DFT results

Compound, Case, Theory, Remark, Result
short-circuited Zr(0001)/ZrO2(001)/Zr(0001) capacitor with a polar Pca2_1 film, "8-cation-plane film, Zr (hcp) strained to match, abrupt contacts, single-domain state, P vs. cubic fluorite", HSE06 band edges on the r²SCAN+rVV10 line-up, this method missed its lab check; the electrode is strained by up to 6.2%; an electrode reconstructed, conduction-band offset from the electrode Fermi level (P away from the interface) 0.98 eV; electron Schottky barrier height with polarization pointing toward the interface 1.16 eV; hole SBH at the interface on the tail side of the polarization vector 4.52 eV; hole Schottky barrier height with polarization pointing toward the interface 4.35 eV
bare ruthenium(0001), "reaction OctSH → C8H17S* + H* (by C-H scission; OctSH = 1-octanethiol), supercell area 1.57 nm², p_gas = 10 Pa", transition-state theory on r²SCAN+rVV10, this method missed its lab check on sticking probabilities; crowded by its periodic images; with estimated vibrations, log10 of the first-order pre-exponential factor for reaction of the adsorbed species in s⁻¹ at 250 °C 13.3; log10 of the rate constant from the adsorbed state in s⁻¹ at 250 °C 6.5
substrate-free film of 2 cation layers cut parallel to (100) from crystalline TiO2 of the α-PbO2 structure type (Pbcn), "indexed with a = 4.5 Å, b = 5.5 Å, c = 4.9 Å, no adsorbates", r²SCAN+rVV10, not checked against measurements; these methods wrongly put other TiO2 phases below rutile, bulk transformation energy from rutile (P42/mnm) to the polymorph from which the slab was cut -26.6 meV per cation
the aqueous equilibrium [Y(H2O)8]³⁺ + C3H2O4²⁻ ⇌ [Y(C3H2O4)(H2O)5]⁺ + 3 H2O, "ligand, in any protonation state: malonate", PBE0-D3(BJ)/SMD//B3LYP-D4 with no outer waters, the same calculation in ωB97M-V/SMD missed its lab check; the method's mean absolute error on like measurements is 8.8 log units, log10 K_assoc at T = 25 °C 16.0
amorphous GaZnO_x (Ga/Zn = 5/1), hydroxyl's H at interstitial H (charge +1), LAK on r²SCAN geometries, "such values missed their lab check, which had only other elements; a learned potential made the glass; some sites include a lasting rearrangement of the glass", "magnitude of the ²H NQCC C_Q, 8-site average 0.235 MHz; lower end of the range of ²H C_Q magnitudes at 8 sites 0.105 MHz; max abs(C_Q) for ²H over 8 sites 0.295 MHz; 1σ width of the distribution of ²H quadrupolar coupling (C_Q) magnitudes over 8 sites 0.065 MHz"
bimolecular gas-phase insertion step SiH2 + SiHCl3 → SiH2ClSiHCl2, -, ωB97M-V//ωB97X-D3(BJ), this method missed its lab check on activation energies, activation enthalpy at 298 K relative to the separated reactants on the singlet surface -17.6 kJ/mol
Ni_4 cluster on the clean AlN(10-10) surface, unreacted with the surface, rev-vdW-DF2, the same calculation in r2SCAN+rVV10 missed its lab check; the flat form isn't level, energy of the heaped or upright form less the flat-lying form -0.05 eV
ZnO, "As substituting for O, charge +1, spin 1, about C1 symmetry, nucleus: O with 4 Zn at 1.94 to 2.00 Å, 3.2 Å from the atom with the most spin", r²SCAN on HSE06 geometries, in a test radical the isotropic part was over 25% off the all-electron value, "¹⁷O A_iso -14.2 MHz; oxygen-17 anisotropic hyperfine constant b, defined by A∥ = a + 2b -6.36 MHz"